r2SCAN-D4//ωB97X-D3(BJ) predicts that H⁻ production by DEA to gas-phase PdH2 with PdH as the neutral fragment (remark: not checked against measurements; a species has a lower, rearranged form) has a 0 K thermochemical threshold energy of 0.67 eV.

rev-vdW-DF2 gives the reaction Ru(EtCp)2* → Ru(EtCp)* + (EtCp)* on Ru(0001) precovered with 1.3 (EtCp) per nm² (slab cell with a surface area of 1.59 nm²) (remark: this method missed its lab check on clean surfaces' barriers; DFT didn't follow the whole path) an ETS − EIS, with the adsorbed reactant as initial state of 1.47 eV and a transition-state energy relative to the gas-phase reactant of 0.33 eV.